DFT results

MgTiCu$_4$Ga$_2$ in P4/mmm
functional: r2SCAN
E$_f$: -0.20 eV/atom